{"compound": "S substituting for Al at the Σ7 (321)[-111] symmetric tilt grain boundary in CsCl-type NiAl", "system": "one solute atom per 0.92 nm²", "method": "r²SCAN", "remark": "not checked against measurements", "segregation energy from a substitutional site in bulk NiAl (negative if bound) (most stable site) [eV]": -1.24}